rev-vdW-DF2//r2SCAN+rVV10 predicts that gaseous InF(OCH3)2 (remark: only r2SCAN+rVV10 has a lab check's verdict) has a dimerisation energy (per dimer, negative if bound) of -2.03 eV. HSE06-D3(BJ)//r2SCAN+rVV10 gives gaseous Al(C2H5)3 (remark: only r2SCAN+rVV10 has a lab check's verdict) a dimerisation energy (per dimer, negative if bound) of -1.04 eV. HSE06-D3(BJ)//r2SCAN+rVV10 predicts that gaseous Ga(CH3)3 (remark: only r2SCAN+rVV10 has a lab check's verdict) has a dimerisation energy (per dimer, negative if bound) of -0.32 eV.